crystal  space group  case  theory  result
Bi2Sc6SbS3  C2/m  -  optB88-vdW  density of states within about 0.4 eV of the Fermi level 0.522 states/eV per atom
PdSi2  Fm-3m  -  HSE  density of states within about 0.4 eV of the Fermi level 0.222 states/eV per atom
InSb-IV  Cmcm  uniaxial [100] strain of -1.2%  LDA  density of states within about 0.4 eV of the Fermi level 0.376 states/eV per atom
Ti6HfTa2In3  Cmmm  -  LDA  density of states within about 0.4 eV of the Fermi level 1.192 states/eV per atom
MnAg3S4  I-42m  -  WC  density of states within about 0.4 eV of the Fermi level 0.369 states/eV per atom; spin polarisation near the Fermi level 52.68 %; largest spin moment on one atom 1.940 μB
V2NbTa3N6  P-6  -  r2SCAN+SOC  density of states within about 0.4 eV of the Fermi level 0.227 states/eV per atom
AuGeSb  P3m1  -  BEEF-vdW  density of states within about 0.4 eV of the Fermi level 0.523 states/eV per atom
Zn6Au2CuNb3  Cmmm  uniaxial [010] strain of -1.2%  optB88-vdW  density of states within about 0.4 eV of the Fermi level 0.411 states/eV per atom
Al2TeSe  C2  -  r2SCAN+rVV10  density of states within about 0.4 eV of the Fermi level 0.372 states/eV per atom
PbZr2Y2Sb  Imma  -  GGA-PBEsol  density of states within about 0.4 eV of the Fermi level 0.839 states/eV per atom; highest zone-centre vibration of the computed cell 221.9 cm⁻¹
ScY7O4  C2  -  GGA-PBEsol  density of states within about 0.4 eV of the Fermi level 0.692 states/eV per atom; shear modulus (Hill average) 54.78 GPa; Young's modulus (Hill average) 137.5 GPa; highest zone-centre vibration of the computed cell 419.7 cm⁻¹; energy of mixing from Sc2O and Y2O in the I41/amd structure 13.95 meV/atom; Poisson's ratio (Hill average) 0.255
Zn3Co6Si2Ge  Cmmm  -  LDA  density of states within about 0.4 eV of the Fermi level 0.569 states/eV per atom
PbSn2Au3  R32  -  HSE  density of states within about 0.4 eV of the Fermi level 0.315 states/eV per atom
Ta2MgO5  Cmcm  -  LDA  density of states within about 0.4 eV of the Fermi level 0.142 states/eV per atom
AlZr2Zn3Ir6  Immm  -  r²SCAN  density of states within about 0.4 eV of the Fermi level 0.214 states/eV per atom; highest zone-centre vibration of the computed cell 351.5 cm⁻¹; energy of mixing from Ir2ZnAl and Ir2ZnZr in the Fm-3m structure -8.581 meV/atom
ZnCd2Se3  I212121  -  optPBE-vdW  density of states within about 0.4 eV of the Fermi level 0.097 states/eV per atom; energy of mixing from ZnSe and CdSe in the P6222 structure 9.719 meV/atom
Al3Os2Mn  Cmmm  -  MS1  density of states within about 0.4 eV of the Fermi level 0.297 states/eV per atom; largest spin moment on one atom 3.098 μB
NiPdIn2  P4/mmm  -  HSE  density of states within about 0.4 eV of the Fermi level 0.332 states/eV per atom
Zr2Sb  P4/nmm  -  HSE  density of states within about 0.4 eV of the Fermi level 0.525 states/eV per atom
RhNb  P2/m  -  GGA-PBEsol  density of states within about 0.4 eV of the Fermi level 0.965 states/eV per atom
A15 BiNb3  -  -  GGA-PBEsol  density of states within about 0.4 eV of the Fermi level 0.677 states/eV per atom; shear modulus (Hill average) 74.46 GPa; Young's modulus (Hill average) 195.6 GPa; elastic constant C11 311.1 GPa; elastic constant C12 106.8 GPa; elastic constant C44 60.14 GPa
Co2V3Zr  Fmm2  -  r²SCAN  density of states within about 0.4 eV of the Fermi level 1.075 states/eV per atom; highest zone-centre vibration of the computed cell 328.9 cm⁻¹
Ge4S3Se3Te2  P3m1  -  LDA  density of states within about 0.4 eV of the Fermi level 0.491 states/eV per atom
Ag2Ni2CaSrSi4  C222  -  vdW-DF-cx  density of states within about 0.4 eV of the Fermi level 0.542 states/eV per atom; energy of mixing from CaNiAgSi2 and SrNiAgSi2 in the I-4m2 structure 3.740 meV/atom